formula & case & theory & remark & piezoelectric constant e33 [C/m²] & piezoelectric constant e31 [C/m²] & piezoelectric constant e32 [C/m²] & piezoelectric constant e15 [C/m²] & piezoelectric constant e24 [C/m²] \\
\hline
ferroelectric orthorhombic (Pca2_1) Hf$_{0.25}$Zr$_{0.75}$O$_2$ with 3.12% uncompensated oxygen vacancies (per O site) & unstressed, one Zr$_{24}$Hf$_8$O$_{62}$ special quasi-random structure, single-domain, long axis labelled 1, positive 3 along the polarization relative to the fluorite parent phase & DFT-r2SCAN & not checked against measurements & -1.74 & -1.69 & -1.70 & -0.28 & 0.69 \\